When Zn2Br7Cl [C2/c] is calculated with DFT (r2SCAN), the electronic permittivity is 4.42.
When Tl4PbTe3 (I4/mcm) is measured, the density is 9.161 g/cm³ (tetragonal, calculated from measured lattice parameters, X-ray). When Tl4PbTe3 [I4/mcm, no. 140] is calculated with r²SCAN+rVV10, the density is 9.00 g/cm³, the energy above competing phases is -15 meV/atom and the cohesive energy is 2.88 eV/atom.
When NbTe2 [Fd-3m] is calculated with r²SCAN+rVV10, from the optical spectrum, the plasma energy of the free electrons is 3.00 eV.
When KNbB2O6 [Cm] is calculated with optB86b-vdW, the density is 2.99 g/cm³ and the energy above competing phases is 32 meV/atom.
We ran DFT-PBE on Li3InH [Pm-3m, no. 221] and found that its net moment is 0.00 μB per atom.
When Cs2Pb2O3 [Cmcm, no. 63] is calculated with r²SCAN+rVV10, the computed least direct gap is 1.88 eV.
We ran DFT (r2SCAN) on ThCoGa [P-62m, no. 189] and found that its net moment is 0.00 μB per atom.
When MgNiSb [Pnma] (wavelength: 633, thickness: 10) is calculated with PBEsol, from the optical spectrum, the plasma energy of the free electrons is 4.11 eV.
We ran DFT (r2SCAN) on Sr8TiSn3O16 [Immm, no. 71] and found that its mean electron mass is 3.90 electron masses.
We ran DFT (r2SCAN) on LuSF [Pnma, no. 62] and found that its energy above competing phases is 24 meV/atom.
We ran DFT (r2SCAN) on AsTe [C2/m, no. 12] and found that its density is 4.92 g/cm³ and its cohesive energy is 2.54 eV/atom.
When Bi2Ge2S5 [P-3m1, no. 164] is calculated with hybrid DFT (HSE06), the computed least direct gap is 1.00 eV and the computed band gap with spin-orbit coupling is 0.61 eV.
When KNi2CoO6 [P-31m, no. 162] is calculated with r²SCAN+U, the density is 4.02 g/cm³ and the energy above competing phases is -35 meV/atom.
When NaBi(CO3)2 [Pmc2_1, no. 26] is calculated with hybrid DFT (HSE06), the computed least direct gap is 5.53 eV, the computed band gap with spin-orbit coupling is 4.58 eV, the density is 4.81 g/cm³ and the energy above competing phases is 1 meV/atom.
When Mg5InGa [P4/mmm, no. 123] is calculated with DFT (r2SCAN), the shear modulus is 27 GPa and the Young's modulus is 68 GPa.
We ran hybrid DFT (HSE06) on Sr2LaP2H [P-3m1, no. 164] and found that its volume is 26.9 Å³ per atom.
When ordered Rb0.5Na0.5MgF3 [R3, no. 146] is calculated with DFT-PBEsol, the volume is 12.7 Å³ per atom.
We ran r²SCAN+rVV10 on lithium thiocyanate (LiSCN) [Pmmn, no. 59] and found that its lowest optical vibration is 74 cm⁻¹, its highest vibration at Γ, with the longitudinal shift is 2151 cm⁻¹, its total width of the hyperbolic ranges is 254 cm⁻¹ and its lowest polar vibration is 143 cm⁻¹.
We ran derived from perturbation theory for the dielectric response (r²SCAN) on Li2BiInTe4 [I-42m, no. 121] and found that its largest principal refractive index is 3.78 and its mean Born charge of In is 2.87 e.
When La2N [R-3m, no. 166] is calculated with DFT (r2SCAN), the volume is 26.6 Å³ per atom.
We ran DFT (r2SCAN) on MgPd4Ga3 [Im-3m, no. 229] and found that its share of sunlight that a flat surface absorbs is 27 %, its plasmonic quality −ε1/ε2 at 633 nm is 1.49, its reflectance at 633 nm is 68 %, its transmittance of daylight through a film 10 nm thick is 52 % and its contrast of the reflectance between polarisations at 633 nm is 0 points.
When BaMg2Se3 [Cmc2_1, no. 36] is calculated with hybrid DFT (HSE06), the computed least direct gap is 3.48 eV.
We ran HSE06+D3 on Ag2HgTeI2 [Cmc2_1, no. 36] and found that its computed band gap is 2.30 eV.
We ran r²SCAN+rVV10 on SrIn2P2 [P6_3/mmc, no. 194] and found that its hole mass in the heaviest direction is 0.61 mₑ, its holes' distance to the next band at their edge is 1.09 eV, its electrons' least distance to the next band, among the states near their edge is 0.66 eV, its holes' least distance to the next band, among the states near their edge is 0.98 eV, its mean mass of the heavier carrier is 0.19 mₑ and its contrast between the electrons' and the holes' directions is 5.1.